According to rev-vdW-DF2, CH3CHI/Pt(111) has a shortest adsorbate-to-substrate C–Pt bond distance of 2.00 Å, a shortest adsorbate-to-substrate I–Pt bond distance of 2.71 Å, a longest C–H bond in the adsorbed species of 1.11 Å, a r(C–C) within the adsorbate of 1.50 Å and an internal C-I bond length of the adsorbate of 2.36 Å.